{"compound": "barium scandium indium oxide (Ba24Sc23InO60)", "space_group": "Pm, no. 6", "method": "r2SCAN", "density [g cm⁻³]": 5.30, "decomposition energy (negative if stable) [meV per atom]": 18, "E_coh [eV per atom]": 6.29}
{"compound": "calcium titanium oxide (CaTi5O11)", "space_group": "Pnma, no. 62", "method": "r2SCAN+U", "density [g cm⁻³]": 3.73, "decomposition energy (negative if stable) [meV per atom]": 3}
{"compound": "TlLaP2Se6", "space_group": "P2_1/c, no. 14", "method": "r2SCAN", "density [g cm⁻³]": 5.25, "decomposition energy (negative if stable) [meV per atom]": -39, "E_coh [eV per atom]": 3.63}
{"compound": "LiCrGeO4", "space_group": "P4_322, no. 95", "experiment": "LiCrGeO4 (spinel, Fd-3m): density = 4.72 g/cm³ (X-ray density)", "method": "r2SCAN+U+rVV10", "density [g cm⁻³]": 4.74, "decomposition energy (negative if stable) [meV per atom]": -30}
{"compound": "SrFeTeO6", "space_group": "C2", "method": "r2SCAN+U", "density [g cm⁻³]": 4.93, "decomposition energy (negative if stable) [meV per atom]": 17}
{"compound": "BaCrN2", "space_group": "Cmce", "method": "r2SCAN", "density [g cm⁻³]": 5.56, "decomposition energy (negative if stable) [meV per atom]": 29, "E_coh [eV per atom]": 4.75, "N(E_F) [per eV per atom]": 0.21}
{"compound": "AgAu5Ge", "space_group": "P4/mmm", "method": "r2SCAN", "density [g cm⁻³]": 15.16, "decomposition energy (negative if stable) [meV per atom]": 55, "E_coh [eV per atom]": 3.39, "N(E_F) [per eV per atom]": 0.28}
{"compound": "Ca2LaHg3 intermetallic", "space_group": "Cmmm, no. 65", "method": "r2SCAN", "density [g cm⁻³]": 8.21, "decomposition energy (negative if stable) [meV per atom]": 23, "E_coh [eV per atom]": 2.19, "N(E_F) [per eV per atom]": 0.60}